At the r²SCAN on r²SCAN+rVV10 geometries level, a surface Ir atom (bonded to H and 9 Ir; level with the adsorbate-free surface's top heavy atom; one of 2 alike) beside reacted Si2H6 (split into H2Si2 (on Ir) and 4 × H (on Ir)) on Ir(111) (clean surface) (θ = 0.98 nm⁻²) (remark: other products may be lower) shows a Bader effective charge of iridium in the ground state of -0.02 e and a Bader charge on core-ionised Ir, counting the hole's positive charge of -0.17 e.